Calculated properties

Crystal; Symmetry; System; Method; Result
Hf2 N2 O1; C2/m; (001) plane strained biaxially by +1%; PET-OMat-S+D3(BJ) (machine-learned potential); V/N 12 Å³/atom
Mg2Sc2Li; I4/mmm; on the lattice of Mg2Sc2Cu; PET-OMat-S (machine-learned potential); "isotropic shear modulus μ (Hill approximation) 15.74 GPa; Young's modulus (Voigt–Reuss–Hill average) 42.56 GPa; elastic modulus C11 74.32 GPa; elastic modulus C12 27.66 GPa; elastic modulus C13 47.82 GPa; elastic modulus C33 47.12 GPa"
TlSe-type In₀.₅Ga₀.₅Se; -; initial space group P4/ncc; WC; calculated bandgap 0.0 eV
As2 F2 Fe1 O8 V1; P-1; -; DFT-r2SCAN; V/N 12 Å³/atom